formula, space group, system, measured, method, remark, result
CaCu5-type SrCu5, -, "zirconium substitutional on strontium (Zr_Sr), with 25% zirconium", -, r2SCAN+D3(BJ), -, average DOS within approximately ±0.4 eV of the Fermi level 0.469 states/eV per atom
Ti3VCN(100) surface, Imm2, film thickness 8.1 Å, -, PBE, -, average DOS within approximately ±0.2 eV of the Fermi level 0.740 states/eV per atom
PbCdSe2(11-20) surface, R-3m, film thickness 8.3 Å, -, HSE06@PBE, -, E_vac − E_CBM 3.6 eV
Heusler MnNi2Sb, Fm-3m, -, "saturation moment per atom = 0.88 μB (L21, spontaneous magnetisation at 4.2 or 5 K)", r2SCAN, -, net magnetization 1.1 μB/atom
Ta2GaC MAX phase, P63/mmc, -, "a = 3.1, c = 13.57 Å (MAX phase), density = 13.05 g/cm³ (theoretical density from lattice parameters)", PBEsol, -, lattice parameter a 3.093 angstrom; lattice constant c 13.48 angstrom; ρ 13.19 g/cm³; average nearest-neighbor distance 2.322 angstrom; shortest interatomic contact 2.165 angstrom
In2SeS, R3m, "sheet, 2 layers", -, HSE06@PBE, doubtful, E_vac − E_CBM 4.7 eV
ScAlO3, C2/m, "neutral vacant oxygen site (Va_O) (4-fold site), 30-atom cell, chemical potentials of the pure elements", -, PBE, -, defect formation enthalpy ΔHf 6.5 eV
YScInN3(11-20) surface, P3m1, film thickness 10.0 Å, -, PBE0, -, calculated bandgap energy 2.6 eV